Simulation summary

| formula | case | functional | remark | result |
|---|---|---|---|---|
| H3PO4-aided aqueous reaction of water with the SiCN model cluster Si(NH2)3-N(CH3)2 that breaks the Si–N bond | 1 M etchant, 3 more waters treated explicitly, associative channel | ωB97M-V/C-PCM//B3LYP-D4 | this method missed its lab check; probably overstates the barrier, as another protonated group would leave first; ωB97M-V's Si-N barriers are far below those from measured etch rates | ΔG‡ at 25 °C (maximum rise in G from the reactants or any prior on- or off-path minimum) 73.0 kJ/mol; log10 of the pseudo-first-order Eyring rate constant per bond in s⁻¹ at 25 °C and 1 mol/L etchant 0.0 |
| breaking of the Si-C bond in a cluster model of SiC or SiCO, Si(OH)3-CH2SiH3, by H2O in the aqueous phase | 1 further explicit water, in pure water, an alternative to the lowest path found, dissociative path | r²SCAN-D4/SMD//B3LYP-D4 | this method missed its lab check; rough, as a constrained structure stands in for a saddle | activation free energy at 25 °C (largest rise from the reactants or any earlier minimum) 188.0 kJ/mol |
| hydrolytic cleavage of the gallium–antimony bond of the GaSb model compound GaCl2(H2O)-SbH2 by H3O⁺ in aqueous acid | 3 additional explicit water molecules, 1 M etchant, hydrolysis | ωB97M-V/SMD//B3LYP-D4 | this method missed its lab check; the metal has fewer neighbors than in many solids, so may react far more easily than its film; the metal may hold too few waters; ωB97M-V's barriers on metals are below measured ones | activation free energy at 25 °C (largest rise from the reactants or any earlier minimum) 90.8 kJ/mol; log10 of the pseudo-first-order Eyring rate constant per bond in s⁻¹ at 25 °C and 1 mol/L etchant -3.1 |
| HF attack on an Y(OH)2(H2O)-OY(OH)2(H2O) cluster representing Y2O3 with Y–O bond rupture in aqueous medium | extra explicit waters: 3, etchant: 1 M, path: new group binds to the metal first | PBE0-D3(BJ)/SMD//B3LYP-D4 | this method missed its lab check; the metal has fewer neighbors than in many solids, so may react far more easily than its film; the metal may hold too few waters; ωB97M-V's barriers on metals are below measured ones; forms with a further bridge, which can be much lower, were left out | activation free energy at 25 °C (largest rise from the reactants or any earlier minimum) 27.8 kJ/mol; log10 of the pseudo-first-order Eyring rate constant per bond in s⁻¹ at 25 °C and 1 mol/L etchant 7.9 |
| SiO2 etching by aqueous HF2⁻ plus NH4⁺ (cluster SiF3-OSiH3, Si-O bond broken) | associative alternative to the most favorable pathway found, 1 M etchant as a preformed complex, 3 added explicit waters | ωB97M-V/C-PCM//B3LYP-D4 | this method missed its lab check | activation free energy at 25 °C (largest rise from the reactants or any earlier minimum) 29.3 kJ/mol |
| the aqueous oxidation of the Si-H bond of SiH(SiH3)2-H (a cluster model of silicon) by H2O2 with NH3 | 3 further explicit waters, etchant at 1 mol/L, its parts already together, multistep oxidation | DLPNO-CCSD(T)/CBS//B3LYP-D4 plus ωB97M-V/SMD solvation | this method missed its lab check | activation free energy at 25 °C (largest rise from the reactants or any earlier minimum) 104.7 kJ/mol; decadic logarithm of the Eyring–Polanyi rate per bond in s⁻¹ at 25 °C with the pre-formed etchant complex at 1 mol dm⁻³ -5.5 |
| the aqueous cleavage of the Si-O bond of Si(OH)3-OSiH3 (a cluster model of SiO2) by HF2⁻ | 2 further explicit waters, etchant at 1 mol/L, associative path | DLPNO-CCSD(T)/CBS//B3LYP-D4 plus ωB97M-V/SMD solvation | this method missed its lab check | activation free energy at 25 °C (largest rise from the reactants or any earlier minimum) 44.4 kJ/mol; log10 of the pseudo-first-order Eyring rate constant per bond in s⁻¹ at 25 °C and 1 mol/L etchant 5.0 |
| aqueous cleavage of the B-N bond of B(NH2)(OH)-NHB(NH2)2 (a cluster model of boron nitride) by HF2⁻ | 1 M etchant, 3 more waters treated explicitly, associative channel | ωB97M-V/C-PCM//B3LYP-D4 | this method missed its lab check | activation free energy at 25 °C (largest rise from the reactants or any earlier minimum) 67.1 kJ/mol; log10 of the pseudo-first-order Eyring rate constant per bond in s⁻¹ at 25 °C and 1 mol/L etchant 1.0 |
| Si nitride Si-N bond cleavage by F⁻ (Si(OH)3-N(SiH3)2 cluster, water as solvent) | 1 M etchant, 3 more waters treated explicitly, associative channel | ωB97M-V/C-PCM//B3LYP-D4 | this method missed its lab check; ωB97M-V's Si-N barriers are far below those from measured etch rates | activation free energy at 25 °C (largest rise from the reactants or any earlier minimum) 73.8 kJ/mol; log10 of the pseudo-first-order Eyring rate constant per bond in s⁻¹ at 25 °C and 1 mol/L etchant -0.1 |
| oxidation of the Si–Sn bond in the SiGeSn cluster model SiH3-SnH3 by H2O2 in aqueous solution | extra explicit H2O: 3, etchant: 1 mol/L, reaction type: multistep oxidation | PBE0-D3(BJ)/SMD//B3LYP-D4 | this method missed its lab check | activation free energy at 25 °C (largest rise from the reactants or any earlier minimum) 109.0 kJ/mol; log10 of the pseudo-first-order Eyring rate constant per bond in s⁻¹ at 25 °C and 1 mol/L etchant -6.3 |
| Ga–As bond cleavage in Ga(OH)2(H2O)-AsH2 (a cluster model of GaAs) by OH⁻ in aqueous solution | no further explicit waters, etchant at 1 mol/L, hydrolysis | ωB97M-V/SMD//B3LYP-D4 | this method missed its lab check; the metal has fewer neighbors than in many solids, so may react far more easily than its film; the metal may hold too few waters; with so few waters the separated reactants lie too high, so the etchant seems too reactive; ωB97M-V's barriers on metals are below measured ones | activation free energy at 25 °C (largest rise from the reactants or any earlier minimum) 88.4 kJ/mol; log10 of the pseudo-first-order Eyring rate constant per bond in s⁻¹ at 25 °C and 1 mol/L etchant -2.7 |
| aqueous cleavage of the Si-O bond of SiH(OH)2-OSiH3 (a cluster model of hydrogen silsesquioxane) by water (helped by H3PO4) | 1 M etchant, 3 more waters treated explicitly, associative channel | ωB97M-V/C-PCM//B3LYP-D4 | this method missed its lab check | activation free energy at 25 °C (largest rise from the reactants or any earlier minimum) 83.8 kJ/mol; log10 of the pseudo-first-order Eyring rate constant per bond in s⁻¹ at 25 °C and 1 mol/L etchant -1.9 |
| aqueous cleavage of the Si-N bond of Si(NHSiH3)3-NH2 (a cluster model of silicon nitride) by water (helped by acetic acid) | 3 additional explicit water molecules, 1 M etchant, associative pathway, not the lowest path found | r²SCAN-D4/SMD//B3LYP-D4 | this method missed its lab check; ωB97M-V's Si-N barriers are far below those from measured etch rates | activation free energy at 25 °C (largest rise from the reactants or any earlier minimum) 29.2 kJ/mol |
| aqueous cleavage of the Ge-S bond of Ge(OH)3-SGeH3 (a cluster model of sulfur-passivated germanium) by HCl | 3 extra explicit H2O, [preassociated etchant] = 1 M, associative mechanism | LC-ωPBE-D3(BJ)/SMD//B3LYP-D4 | this method missed its lab check | activation free energy at 25 °C (largest rise from the reactants or any earlier minimum) 74.6 kJ/mol; decadic logarithm of the Eyring–Polanyi rate per bond in s⁻¹ at 25 °C with the pre-formed etchant complex at 1 mol dm⁻³ -0.3 |
| rupture of the Si–N linkage upon HF2⁻ attack on Si(NH2)(OH)2–N(SiH3)2 (a molecular model of silicon nitride) in aqueous media | 3 additional explicit water molecules, 1 M etchant, associative pathway, not the lowest path found | r²SCAN-D4/SMD//B3LYP-D4 | this method missed its lab check; ωB97M-V's Si-N barriers are far below those from measured etch rates | activation free energy at 25 °C (largest rise from the reactants or any earlier minimum) 64.9 kJ/mol |
| Si(CH3)3–OSiH3 + HF2⁻(aq) (Si–O cleavage, low-k SiCOH cluster model) | 1 M etchant, 3 more waters treated explicitly, associative channel | r²SCAN-D4/SMD//B3LYP-D4 | this method missed its lab check | activation free energy at 25 °C (largest rise from the reactants or any earlier minimum) 85.2 kJ/mol; log10 of the pseudo-first-order Eyring rate constant per bond in s⁻¹ at 25 °C and 1 mol/L etchant -2.1 |
| aqueous cleavage of the Si-Si bond of SiH3-SiH3 (a cluster model of silicon) by acid hydrolysis with H3O⁺ | adduct-free direct pathway, 1 M etchant, 3 added explicit waters | DLPNO-CCSD(T)/CBS//B3LYP-D4 plus ωB97M-V/SMD solvation | this method missed its lab check; probably too high, as the hydronium must stay beside the bond | activation free energy at 25 °C (largest rise from the reactants or any earlier minimum) 184.8 kJ/mol; log10 of the pseudo-first-order Eyring rate constant per bond in s⁻¹ at 25 °C and 1 mol/L etchant -19.6 |
| aqueous Si–N hydrolysis assisted by H3PO4 at the Si(OH)-NH corner site of a Si4(NH)6 cage cluster model of silicon nitride with the remaining corners capped by H | 3 additional explicit water molecules, 1 M etchant, associative pathway, not the lowest path found | ωB97M-V/C-PCM//B3LYP-D4 | this method missed its lab check; ωB97M-V's Si-N barriers are far below those from measured etch rates | activation free energy at 25 °C (largest rise from the reactants or any earlier minimum) 29.9 kJ/mol |
| rupture of the Si–O bond in the Si(OH)2-O moiety of the Si(OH)2O(SiH2O) ring (a cluster mimicking strained SiO2) by H3PO4 in aqueous medium | 3 additional explicit water molecules, 1 M etchant, associative pathway, not the lowest path found | LC-ωPBE-D3(BJ)/SMD//B3LYP-D4 | this method missed its lab check | activation free energy at 25 °C (largest rise from the reactants or any earlier minimum) 42.4 kJ/mol |
| aqueous cleavage of the Si-O bond of Si(OH)2(O⁻)-OSiH3 (a cluster model of SiO2 in an alkali) by HF with H3O⁺ | 3 extra explicit H2O, [preassociated etchant] = 1 M, associative mechanism | ωB97M-V/SMD//B3LYP-D4 | this method missed its lab check | activation free energy at 25 °C (largest rise from the reactants or any earlier minimum) 32.2 kJ/mol; decadic logarithm of the Eyring–Polanyi rate per bond in s⁻¹ at 25 °C with the pre-formed etchant complex at 1 mol dm⁻³ 7.2 |
| the aqueous cleavage of the Si-O bond of Si(OH)2F-OSi(OH)3 (a cluster model of SiO2) by water (helped by H2PO4⁻) | 3 further explicit waters, etchant at 1 mol/L, associative path | r²SCAN-D4/SMD//B3LYP-D4 | this method missed its lab check | activation free energy at 25 °C (largest rise from the reactants or any earlier minimum) 60.0 kJ/mol; log10 of the pseudo-first-order Eyring rate constant per bond in s⁻¹ at 25 °C and 1 mol/L etchant 2.3 |
| aqueous-phase Si–H scission of Si(OH)3-H by HF | 3 additional explicit water molecules, 1 M etchant, associative pathway, not the lowest path found | LC-ωPBE-D3(BJ)/SMD//B3LYP-D4 | this method missed its lab check | activation free energy at 25 °C (largest rise from the reactants or any earlier minimum) 78.9 kJ/mol |
| bond-cleaving attack of HF, accompanied by H3PO4, on the Si–N bond of the Si3N4 cluster model Si(NH2)2(OH)-NHSiH3 in water | 3 extra explicit H2O, [preassociated etchant] = 1 M, associative mechanism | LC-ωPBE-D3(BJ)/SMD//B3LYP-D4 | this method missed its lab check; the vibrations don't confirm a saddle; probably overstates the barrier, as another protonated group would leave first; ωB97M-V's Si-N barriers are far below those from measured etch rates | ΔG‡ at 25 °C (maximum rise in G from the reactants or any prior on- or off-path minimum) 74.7 kJ/mol; decadic logarithm of the Eyring–Polanyi rate per bond in s⁻¹ at 25 °C with the pre-formed etchant complex at 1 mol dm⁻³ -0.3 |
| Si–O scission in Si(OH)3-OH by NH3(aq) | 3 additional explicit water molecules, 1 M etchant, associative pathway, not the lowest path found | LC-ωPBE-D3(BJ)/SMD//B3LYP-D4 | this method missed its lab check | activation free energy at 25 °C (largest rise from the reactants or any earlier minimum) 113.5 kJ/mol |
| rupture of the Si–N linkage upon NH2O⁻ attack on Si(NH2)2(OH)–NHSiH3 (a molecular model of silicon nitride) in aqueous media | 1 M etchant, 3 more waters treated explicitly, associative channel | LC-ωPBE-D3(BJ)/SMD//B3LYP-D4 | this method missed its lab check; ωB97M-V's Si-N barriers are far below those from measured etch rates | activation free energy at 25 °C (largest rise from the reactants or any earlier minimum) 62.2 kJ/mol; log10 of the pseudo-first-order Eyring rate constant per bond in s⁻¹ at 25 °C and 1 mol/L etchant 1.9 |
| Ge–H bond-breaking reaction between the OH⁻ anion and the Ge model cluster GeH(GeH3)2-H with water as solvent | adduct-free direct pathway, 1 M etchant, 3 added explicit waters | PBE0-D3(BJ)/SMD//B3LYP-D4 | this method missed its lab check; rough, as its top isn't a saddle; ωB97M-V's barriers for Ge and SiGe are far above those from measured etch rates | activation free energy at 25 °C (largest rise from the reactants or any earlier minimum) 125.1 kJ/mol; log10 of the pseudo-first-order Eyring rate constant per bond in s⁻¹ at 25 °C and 1 mol/L etchant -9.1 |
| reaction of aqueous HCl with Si(SiH3)3-H (a cluster model of silicon) that breaks the Si-H bond | explicit solvation by 3 extra waters, 1 molar etchant in preassociated form, direct channel, not via an adduct | DLPNO-CCSD(T)/CBS//B3LYP-D4 plus ωB97M-V/SMD solvation | this method missed its lab check | activation free energy at 25 °C (largest rise from the reactants or any earlier minimum) 107.1 kJ/mol; decadic logarithm of the Eyring–Polanyi rate per bond in s⁻¹ at 25 °C with the pre-formed etchant complex at 1 mol dm⁻³ -6.0 |
| aqueous-phase scission of the zirconium–oxygen bond in ZrF3-OZr(OH)3 (a molecular model for ZrO2) by H2O2 (whose oxygen–oxygen bond stays intact) | extra explicit waters: 3, etchant: 1 M, path: new group binds to the metal first | PBE0-D3(BJ)/SMD//B3LYP-D4 | this method missed its lab check; the metal has fewer neighbors than in many solids, so may react far more easily than its film; the metal may hold too few waters; ωB97M-V's barriers on metals are below measured ones; forms with a further bridge, which can be much lower, were left out | activation free energy at 25 °C (largest rise from the reactants or any earlier minimum) 38.4 kJ/mol; log10 of the pseudo-first-order Eyring rate constant per bond in s⁻¹ at 25 °C and 1 mol/L etchant 6.1 |
| aqueous cleavage of the Si-Si bond of SiF-Si at a corner of a ten-atom cage cut from silicon and capped with H, as on a (111) face (a cluster model of silicon) by water | pure water, 3 explicit water molecules added, via the associative pathway | PBE0-D3(BJ)/SMD//B3LYP-D4 | this method missed its lab check; a lower path may exist | activation free energy at 25 °C (largest rise from the reactants or any earlier minimum) 105.7 kJ/mol; log10 of the Eyring rate constant per bond (s⁻¹) in pure water at 25 °C -5.7 |
| Si–O scission in Si(OH)3-OH by H3PO4(aq) | 1 M etchant, 3 more waters treated explicitly, associative channel | ωB97M-V/SMD//B3LYP-D4 | this method missed its lab check | activation free energy at 25 °C (largest rise from the reactants or any earlier minimum) 62.3 kJ/mol; log10 of the pseudo-first-order Eyring rate constant per bond in s⁻¹ at 25 °C and 1 mol/L etchant 1.9; log10 of the bimolecular Eyring rate constant per bond (L mol⁻¹ s⁻¹, 25 °C, dilute limit) 1.9 |
| HBr-induced Ti–N bond rupture in the oxidized titanium nitride surface model Ti(OH)3-NHTi(OH)3 under aqueous conditions | via initial addition of the incoming ligand to the metal, 1 M etchant as a preformed complex, 3 added explicit waters | r²SCAN-D4/SMD//B3LYP-D4 | this method missed its lab check; the metal has fewer neighbors than in many solids, so may react far more easily than its film; the metal may hold too few waters; ωB97M-V's barriers on metals are below measured ones; forms with a further bridge, which can be much lower, were left out | activation free energy at 25 °C (largest rise from the reactants or any earlier minimum) 38.1 kJ/mol; decadic logarithm of the Eyring–Polanyi rate per bond in s⁻¹ at 25 °C with the pre-formed etchant complex at 1 mol dm⁻³ 6.1 |
| aq. HO2⁻ oxidation of Si(SiH3)2(OH)-SiH3 (Si-Si bond, Si cluster model) | extra explicit H2O: 2, etchant: 1 mol/L, reaction type: multistep oxidation | ωB97M-V/C-PCM//B3LYP-D4 | this method missed its lab check | activation free energy at 25 °C (largest rise from the reactants or any earlier minimum) 22.1 kJ/mol; log10 of the pseudo-first-order Eyring rate constant per bond in s⁻¹ at 25 °C and 1 mol/L etchant 8.9 |